Calculated properties

A neutral missing S atom (V_S) (site 1 of 5) in Pb5S5TeZn (P1, No. 1) (supercell of 24 atoms) was studied in DFT-HSE06, where its calculated largest energy gap near the Fermi level equals 0.926 eV and its calculated occupied-unoccupied gap equals 0.926 eV. A neutral S-on-Te antisite (site 1 of 2) in Zn4SSeTe2 (R3m) (32-atom cell) was studied in GW (G0W0 from r²SCAN), where its calculated largest energy gap near the Fermi level equals 1.464 eV and its calculated occupied-unoccupied gap equals 1.464 eV. Cd5HgSeTe5 (P3m1, No. 156) was studied in DFT-HSE06, where its calculated largest energy gap near the Fermi level equals 0.892 eV and its calculated occupied-unoccupied gap equals 0.892 eV. Within DFT-HSE06, FeRuTe4 (P2/m, No. 10) is found to have a calculated largest energy gap near the Fermi level of 1.027 eV and a calculated occupied-unoccupied gap of 1.027 eV.